crystal	system	theory	remark	result
the reaction Ir(EtCp)(CO)2* → Ir(EtCp)(CO)* + CO* on Ir(111) precovered with 5.6 CO per nm²	1.61 nm² cell	optB88-vdW//rev-vdW-DF2	the same calculation in rev-vdW-DF2 missed its lab check on clean surfaces' barriers; any barrier to entering the layer is left out	energy of the transition state relative to the gas-phase reactant -2.62 eV
reaction Mo((CH3)3CN)2(N(CH3)2)2* → Mo((CH3)3CN)2(N(CH3)2)* + N(CH3)2* on Mo(110) precovered with 2.3 (CH3)3CN per nm²	slab area 1.75 × 10⁻¹⁴ cm² per cell	RPBE//rev-vdW-DF2	-	energy of the transition state relative to the gas-phase reactant 4.28 eV; energy of the transition state less that on the clean surface, both relative to the gas 4.07 eV
Si3H8* → SiH3SiH2* + SiH3* on CO-precovered (8.6 nm⁻²) Ni/Si-terminated NiSi(111)	slab area 1.16 × 10⁻¹⁴ cm² per cell	optB88-vdW//rev-vdW-DF2	the same calculation in rev-vdW-DF2 missed its lab check on clean surfaces' barriers; the barrier may be too high, as the path starts above the reactants' lowest state; the surface itself rearranges; the layer rearranges into a higher form than its reference, and a lower one may exist	energy of the transition state relative to the gas-phase reactant 2.83 eV; energy of the transition state less that on the clean surface, both relative to the gas 2.69 eV
the reaction SiH2I2* → SiH2I* + I* on Co/Si-terminated CoSi(100) precovered with 8.5 Cl per nm²	1.17 nm² cell	rev-vdW-DF2	this method missed its lab check on clean surfaces' barriers; the saddle has no imaginary mode on a rigid slab; the surface itself rearranges; the layer rearranges into a higher form than its reference, and a lower one may exist; the barrier may be too low, as DFT didn't follow the whole path	energy of the transition state relative to the gas-phase reactant 1.88 eV